Simulation summary

[HSE06 ΔSCF on r²SCAN+rVV10 geometries] hydroxyl-covered MgO(111) bearing 13.1 bridge-bonded OH per nm², Mg atom (in C5H5MgO3; bonded to C, and to 3 O of the surface) of the adsorbed product of the step O-Mg(C5H5)* + O3 → O-Mg(C5H5O3)* (earlier: MgCp2 binds at O-H and loses Cp as CpH), adsorbed at an areal density of 1.09/nm² (remark: its lab check passed, but had no case like this; its calibration, in a metal, may not carry over; the product may have lower forms): Mg 2p3/2 core ionization energy (relative to the vacuum level of the surface with no adsorbate, calibrated using one experimental peak) = 52.21 eV
[r²SCAN ΔSCF on r²SCAN+rVV10 geometries] clean NiAl(110) surface, Mg atom (bonded to 5 C, and to 2 Ni and Al of the surface) of adsorbed MgCp2 (with a ligand detached from its metal), adsorbed at an areal density of 1.08/nm² (remark: its lab check passed, but had no case like this; partly dissociated, with a bond stretched by over 18%; its calibration, in a metal, may not carry over): BE(Mg 2p3/2) relative to the Fermi edge with single-line experimental calibration = 50.42 eV